Formula & System & Method & Remark & Electronic energy of the pre-reaction complex with respect to the separated reactants [kJ mol⁻¹] & TS1 electronic energy relative to the free reactants (Si-F bond forms) [kJ mol⁻¹] & ΔE_elec of the intermediate (adduct) vs. separated reactants [kJ mol⁻¹] & E_el(TS2, Si–O cleavage) − E_el(separated reactants) [kJ mol⁻¹] & Electronic energy of the post-reactive complex measured from the reactants at infinite separation [kJ mol⁻¹] \\
\hline
aqueous cleavage of the Si-O bond of Si-OH at a corner of the cube Si8O12, whose other corners bear H (a cluster model of SiO2) by F⁻ & 3 further explicit waters, etchant at 1 mol/L, associative path & ωB97M-V/SMD//B3LYP-D4 & this method missed its lab check & -56.0 & -32.8 & -57.5 & 45.7 & 34.2 \\